Calculated properties

Q: What does vdW-DF-cx give for Ge1 S2 (#137)?
A: The calculated widest gap near the Fermi level is 1.163 eV and the calculated gap between filled and empty levels is 1.163 eV.
In experiments on Ge1 S2 (phase not stated), the band gap is 3.4 eV.

Task: estimate the HSE06 result for a neutral Al vacancy in Al3PO7 (R3m) (33-atom cell).
Answer: calculated widest gap near the Fermi level 4.567 eV, calculated gap between filled and empty levels 2.019 eV, net spin moment of the cell 3 μB and largest spin moment on one atom 0.692 μB

Task: estimate the HSE06 result for Cl$_{\mathrm{Te}}$ (6-fold site) in As2 Ge1 Te4 (#166) (1 in 16).
Answer: calculated widest gap near the Fermi level 0.536 eV and calculated gap between filled and empty levels 0.000 eV

Task: estimate the Hartree-Fock result for CdInGaO4 (Cm).
Answer: calculated widest gap near the Fermi level 10.66 eV and calculated gap between filled and empty levels 10.66 eV

Q: What does rVV10 give for Pt1 S9 Se1 Sn4 (#156)?
A: The calculated widest gap near the Fermi level is 0.504 eV and the calculated gap between filled and empty levels is 0.504 eV.

Task: estimate the LDA+U result for Sn$_{\mathrm{Mg}}$ in lithium niobate-type MgTiO$_3$ (1 in 8).
Answer: calculated widest gap near the Fermi level 2.412 eV and calculated gap between filled and empty levels 1.337 eV
Experiment gives undoped MgTiO3 (geikielite, R-3) a band gap of 3.7 eV.

Task: estimate the MS1 result for Te$_{\mathrm{Bi}}$ in Bi2 O10 Se3 (#15) (1 in 4) (remark: doubtful).
Answer: calculated widest gap near the Fermi level 1.400 eV

Q: What does HSE06 give for Ca1 O6 V2 (#15)?
A: The calculated widest gap near the Fermi level is 4.827 eV and the calculated gap between filled and empty levels is 4.827 eV.

Q: What does HSE06 give for V$_{\mathrm{Ga}}^{0}$ (site 4 of 4) in Al1 B1 Ga4 P6 (#156) (48-atom cell)?
A: The calculated widest gap near the Fermi level is 0.991 eV and the calculated gap between filled and empty levels is 0.000 eV.

Q: What does DD-PBE0 give for Cr$_{\mathrm{Si}}$ in MgSiO$_3$ post-perovskite (#63) (8.33% Cr)?
A: The calculated widest gap near the Fermi level is 4.063 eV, the calculated gap between filled and empty levels is 4.063 eV, the net spin moment of the cell is 2 μB and the largest spin moment on one atom is 1.807 μB.
In experiments on undoped MgSiO3 (enstatite, Pbca), the band gap is 8.8 eV (300 K, normal-incidence specular reflectance).

Task: estimate the HSE06 result for Cd$_{\mathrm{Ga}}$ in Al4 As3 Ga1 P2 (#160) (1 in 4) (remark: doubtful: differences from other cells or methods may come from unequal k-meshes, smearings or other settings).
Answer: calculated widest gap near the Fermi level 1.406 eV, net spin moment of the cell 0.000 μB and largest spin moment on one atom 0.000 μB

Task: estimate the DD-RSH-CAM result for O2 Pd1 Rb2 (#36).
Answer: calculated widest gap near the Fermi level 4.969 eV and calculated gap between filled and empty levels 4.969 eV

Q: What does HSE06 give for Zn$_{\mathrm{Cu}}$ in Bi1 Cs4 Cu2 Sb1 (#38) (1 in 8)?
A: The calculated widest gap near the Fermi level is 0.924 eV, the calculated gap between filled and empty levels is 0.162 eV, the net spin moment of the cell is 1 μB and the largest spin moment on one atom is 0.091 μB.

Q: What does LDA give for Re$_{\mathrm{Zn}}$ in ZnAl$_2$O$_4$ spinel (1 in 8) (remark: doubtful: a missing or small moment may come from starting with too little spin, or none)?
A: The calculated widest gap near the Fermi level is 3.749 eV and the calculated gap between filled and empty levels is 0.000 eV.

Q: What does BEEF-vdW give for a neutral Li interstitial in Be3CdZn3S7 (R3m) (42-atom cell)?
A: The calculated widest gap near the Fermi level is 2.009 eV and the calculated gap between filled and empty levels is 0.000 eV.

Q: What does HSE06 give for La2 Ni2 O5 (#15)?
A: The calculated widest gap near the Fermi level is 2.819 eV, the calculated gap between filled and empty levels is 2.819 eV and the largest spin moment on one atom is 1.706 μB.